DFT results

amorphous SiO2 with 1.4 free OH groups per square nanometre, reaction Si(tfac)* + Htfac(g) → Si(tfac)2* + H* (on O) (tfac = trifluoroacetylacetonate) at a top Si atom (originally bonded to 4 O), 1.45 nm² surface cell; HSE06-D3(BJ)//r2SCAN+rVV10 (remark: not checked against measurements; a state may be metastable; another Si also takes a fifth neighbour, which the equation doesn't show; one patch of a glass that a learned potential made; the site is in a strained three-membered ring; the surface is metastable, as it has a lower form); reaction energy of the ligand's uptake -0.76 eV
reaction [Ce(H3SiO4)(H2O)7]³⁺ + H3SiO4⁻ ⇌ [Ce(H3SiO4)2(H2O)6]²⁺ + H2O in aqueous solution, ligand, in any protonation state: silicate; ωB97M-V/SMD//B3LYP-D4 with 12 explicit outer waters (remark: this method missed its lab check; the method's mean absolute error on like measurements is 2.5 log units); log10 of the association constant at 25 °C 9.2; standard-state reaction Gibbs free energy (25 °C) -52.7 kJ/mol
dimerized Ge(100)-(2×1) with one terminal Ge-F bond per dimer atom, etch step (*Ge)2(*GeF)GeF + HF(g) → (*Ge)2GeF2 + *GeHF (HF breaking the Ge-Ge dimer bond), 1.28 nm² surface cell; r2SCAN+rVV10 (remark: this method missed its lab check on barriers); ΔE‡ relative to the adsorbed reactants 1.33 eV
2-atom rhodium cluster adsorbed on θ-TaN(0001) whose next N sites are all filled by NH, lowest-energy geometry found, no chemical reaction with the support; RPBE (remark: the same calculation in r2SCAN+rVV10 missed its lab check; a much lower form counts as reacted only by a slightly stretched bond; rests on an intact structure that is metastable against reacting with the surface; an idealized termination); ΔE per atom relative to bulk metal 3.32 eV; per-atom atomization energy of the supported cluster, to free atoms and the bare surface 1.66 eV
a-SiO2/a-InGaZnO4 stack, O atom (bonded to 1 Si at 1.59 Å and 1 Zn at 1.88 Å with an angle of 134°; 1.7 Å from the defect's centre; 0.7 Å into the amorphous InGaZnO4 from the interface) at interstitial H (charge +1; 2.5 Å into the amorphous InGaZnO4 from the interface) in a stack; PBEsol ΔSCF on HSE06 geometries (remark: atoms' shifts narrowly missed their lab check; one small model of the interface); ΔE_B(O 1s) relative to the same atom in the defect-free system 0.51 eV; O 1s ΔBE, initial-state part (with defect minus without, same atom) 0.63 eV; final-state (screening) contribution to the O 1s binding energy shift relative to the same atom in the defect-free structure -0.12 eV
elementary step Hf(NH2)F2* → Hf(NH2)F* + F* at the Hf/N-terminated (100) surface of HfN; harmonic transition-state theory on RPBE//rev-vdW-DF2; decadic logarithm of the forward rate coefficient in s⁻¹ at 200 °C 0.9; decadic logarithm of the forward rate coefficient in s⁻¹ at 300 °C 2.8; decadic logarithm of the forward rate coefficient in s⁻¹ at 400 °C 4.2; log10 of the reverse rate coefficient in s⁻¹ per surface site at 300 °C, for unit coverages of the reacting species 4.8
shorted MIM capacitor with Pt(110) electrodes and a tetragonal (P42/nmc) Hf0.5Zr0.5O2(100) dielectric, 8 cation planes thick, ordered alloy, clamped to the polar phase's lattice, pseudocubic indices, fourfold axis in the plane along the polar phase's long axis, fcc Pt strained to fit the film, abrupt single-domain model; RPBE on r2SCAN+rVV10 geometries (remark: not checked against measurements; the electrode is strained by up to 5.7%; an electrode reconstructed); absolute value of the out-of-plane field E_z in the film 0.2 MV/cm
amorphous In-Ga-Zn oxide (In:Ga:Zn = 5:1:6), Zn atom (bonded to 3 O and 1 H; to 4 O without the defect; 1.74 Å from the defect) at an O vacancy holding two H (charge 0; as two H on metals; the missing O was bonded to 4 Zn; nearest metals Zn at 1.9 Å, Zn at 1.9 Å, Zn at 1.9 Å, Zn at 2.2 Å and Ga at 3.5 Å); HSE06 on r2SCAN geometries (remark: such values missed their lab check; a learned potential made the glass); zinc-67 quadrupolar coupling C_Q -21.7 MHz
clean InP(110), surface In atom (bonded to 3 P, and to O of the adsorbate; 0.2 Å below the adsorbate-free surface's top heavy atom) beside the adsorbed product of the step H2O → OH* + H* (H2O dissociates at a bond to H), at a coverage of 0.68/nm²; r2SCAN on r2SCAN+rVV10 geometries (remark: the product may have lower forms); Bader atomic charge q(In) in the electronic ground state 1.19 e; q_Bader(In) with the core hole (hole charge included) 1.41 e
SiH3SiHSiH3 adsorbed on Si-terminated PtSi(011) (axes b < a < c) precovered with 3.8 CH2CHCH2 per nm², surface cell area 1.58 nm²; rev-vdW-DF2; shortest Si(adsorbate)–Si(surface) bond length 2.36 Å; longest Si–H bond in the adsorbed species 1.50 Å; Si-Si bond length of the adsorbed species 2.35 Å
monolayer CdCl2 on monolayer HfSe2 in antiparallel AbC AcB stacking, site letters run upward, cations lowercase and anions uppercase, layers constrained to equal in-plane lattice constants; r2SCAN+rVV10 (remark: not checked against measurements); E_v(Γ) vs. top-surface vacuum level -5.909 eV; layer 1 contribution to the VBM (layers counted from the bottom) 100 %; layer 2 contribution to the VBM (layers counted from the bottom) 0.00 %; conduction band minimum at M relative to the top vacuum level -4.900 eV; fraction of the CBM probability density in layer 1 from the bottom 100 %; fraction of the CBM probability density in layer 2 from the bottom 0.00 %
fluorinated wz-ZnO(10-10), 11.9 F nm⁻², ligand transfer F* + BI3 → I* + BFI2, which hands I to a top Zn atom (originally bonded to 4 F and 1 O), 1.34 nm² surface cell; ωB97M-V//r2SCAN+rVV10 (remark: not checked against measurements; the product has a lower form; the surface is metastable, as it has a lower form); reaction energy ΔE = E(separated products) − E(separated reactants) -0.84 eV; desorption energy (E_des) of the gas-phase product 0.79 eV
Al3 Ni2 (No. 164), vacancy-assisted Os migration, replacing nickel, with a nickel-site vacancy as its partner; r2SCAN (remark: this method missed its lab check); extrinsic diffusion activation energy (fixed vacancy concentration) 2.78 eV
GaN(10-10) with NH2 and H coadsorbed on all surface Ga and N sites, respectively (one per site), reaction NH2* + MeOH → OMe* + NH3 (surface group's replacement), 0.99 nm² supercell; r2SCAN+rVV10 (remark: not checked against measurements); ΔE_ads of the pre-reaction complex (negative when bound) -0.69 eV; reaction energy after byproduct desorption, relative to the separated reactants -0.47 eV; reaction energy ΔE_r before product desorption, referenced to the separated reactants -0.71 eV; desorption energy E_des of the gaseous product 0.24 eV
pristine NiSi(010) in the Pnma setting with b as the smallest lattice parameter, surface Ni atom (bonded to 5 Si, and to Cl of the adsorbate; 0.2 Å above the adsorbate-free surface's top heavy atom) beside reacted WCl5 (split into Cl4W (on Ni and Si) and Cl (on Si)), at a coverage of 0.89/nm²; r2SCAN ΔSCF on r2SCAN+rVV10 geometries (remark: its lab check passed, but had no case like this; the thin slab distorts; the surface is metastable, as it has a lower form; its calibration, in a metal, may not carry over; other products may be lower); Ni 2p3/2 core-level binding energy (CLBE, Fermi-level reference, aligned to one measured peak) 852.53 eV
α-Al2O3 (R-3c), Ge on Al's site next to La on Al's site, charge +2, spin 1/2, about C1 symmetry, nucleus: O with 4 Al at 1.84 to 1.98 Å, 2.74 Å from the atom with the most spin; HSE06; isotropic hyperfine parameter a for ¹⁷O -4.15 MHz; ¹⁷O dipolar hyperfine coupling T (A∥ = a_iso + 2T) -4.84 MHz; eQV_zz/h at the ¹⁷O nucleus 2.22 MHz; asymmetry of the EFG tensor 0.59; net spin within the atom's Voronoi cell 0.026 electrons; net s-electron spin within the atom's projector augmented-wave sphere 0.001 electrons